DFT results

| formula | space group | theory | remark | energy of mixing ΔE_mix (reference states: Fe3Pt4In and Ni3Pt4In, both in space group Pmmm) [meV per atom] |
|---|---|---|---|---|
| Fe3Ni3Pt8In2 | Fmm2 | HSE06 | doubtful: it includes the strain energy of another functional's geometry | -40.90 |